First-principles data

With GGA-PBEsol, we obtain for Fe3CoPd2 (space group C2/m) a lowest ω_opt(Γ) (< 0 if imaginary) of 116.1 cm-1.